Q: What does GGA-PBE give for Ge substituting for P (GeP) in 2H-AlP (1 in 18) (remark: doubtful: it includes the strain energy of another functional's geometry)?
A: The ΔE<sub>sub</sub> is 2.49 eV.

Q: What does PBE+D3 give for the neutral In vacancy (VIn) in InAgSTe (R3m) (28-atom cell, from the pure elements) (remark: doubtful: it includes the strain energy of another functional's geometry)?
A: The E<sub>f</sub> is 1.48 eV.